Computed values

| Formula | System | Functional | Remark | Result |
|---|---|---|---|---|
| silicon-doped cubic BN (space group F-43m), 6.25% B-site substitution, 5.3×10²¹ cm⁻³ | periodic array of neutral dopants, at the undoped r2SCAN lattice, no spin-orbit coupling | LAK on r2SCAN geometries | not checked against measurements; the Fermi level is uncertain | Fermi energy measured from the bottom of the conduction band 1.163 eV |
| homogeneous gas reaction in which TiI4 and In(CH3)3 swap ligands to yield Ti(CH3)I3 and In(CH3)2I | - | transition-state theory with Eckart tunneling on r2SCAN-D4//ωB97X-D3(BJ) | not checked against measurements; part of the path wasn't followed, so the barrier may be higher | log₁₀ of the second-order rate constant (cm³ molecule⁻¹ s⁻¹) in the infinite-pressure limit at 100 °C -17.8; log₁₀ of the second-order rate constant (cm³ molecule⁻¹ s⁻¹) in the infinite-pressure limit at 200 °C -17.2; log₁₀ of the second-order rate constant (cm³ molecule⁻¹ s⁻¹) in the infinite-pressure limit at 300 °C -16.9; log₁₀ of the second-order rate constant (cm³ molecule⁻¹ s⁻¹) in the infinite-pressure limit at 400 °C -16.6 |